First-principles data

| formula | symmetry | system | theory | computed band gap [eV] |
|---|---|---|---|---|
| NiCo2Ru3 | P3m1 | (11-20) surface, 3.9-Å-thick slab | PBEsol+DMFT | 0.0 |